DFT results

[LAK ΔSCF on r²SCAN geometries] amorphous 1:2:1 indium-gallium-zinc oxide, Ga atom (neighbours O at 1.80, 1.85 and 1.86 Å; H at 1.58 Å; nearest metal Zn at 2.98 Å; 1.58 Å from the defect) at an O vacancy with one H 2.4 Å away (charge -1; as H on metal; the missing O was bonded to 3 Ga; the metals nearest to the vacant site are Ga at 1.4 Å, Zn at 2.0 Å, Ga at 2.3 Å, Zn at 3.0 Å and Ga at 3.2 Å) (remark: not checked against measurements; a learned potential made the glass; metals trap two of the electrons, and in HSE06 such forms are almost never as stable as charge +1; without the cell's charged background, about 0.2 eV higher per unit of positive charge): Ga 2p XPS binding energy shift vs. the mean over Ga atoms in the defect-free film = -0.22 eV